We ran r²SCAN+rVV10 on an F atom (bonded to Ta of the surface) of adsorbed atomic F on uncovered, distorted (100) face of TaN in its cubic phase (at a coverage of 0.65/nm²) (remark: the thin slab distorts; the surface is metastable, as it has a lower form) and found that its d(F–Ta_surf) is 1.91 Å and its vertical position with respect to the top non-H surface atom prior to adsorption is 1.4 Å.